DFT results

* ordered Mg0.5Zn0.5S0.5Se0.5 (space group Pmm2), at 0.5 GPa: r²SCAN longest Se bond length in the first coordination shell 2.534 Å, dilatation ΔV/V -0.784 %
* AsSeCl (space group C2/m), at 1 GPa: rVV10 longest Se bond length in the first coordination shell 2.606 Å, dilatation ΔV/V -3.186 %
* SnSe (space group Fmm2), at 1 GPa: rVV10 longest Se bond length in the first coordination shell 3.035 Å, dilatation ΔV/V -3.473 %
* nickel phosphorus triselenide (space group C2/m), +2.4% biaxial strain in the (001) plane: r²SCAN+rVV10 (remark: not the ground state) longest Se bond length in the first coordination shell 2.227 Å, out-of-plane strain normal to (001) -1.067 %
* ScInZnSe3 (space group Cmcm), +1% biaxial strain in the (010) plane: r²SCAN longest Se bond length in the first coordination shell 2.802 Å, out-of-plane strain normal to (010) -0.806 %
* ordered Mg0.8Zn0.2S0.4Se0.6 (space group Imm2), +1.5% biaxial strain in the (001) plane: r²SCAN longest Se bond length in the first coordination shell 2.583 Å, out-of-plane strain normal to (001) -2.083 %
* MgZn5S2Se4 (space group Cm), -1.5% uniaxial strain along [001]: r²SCAN longest Se bond length in the first coordination shell 2.556 Å, mean lateral strain ε_lat 0.389 %
* ordered Sn0.75Ge0.25Se (space group Pm), -0.75% uniaxial strain along [010]: r²SCAN+rVV10 longest Se bond length in the first coordination shell 2.792 Å, mean lateral strain ε_lat 0.335 %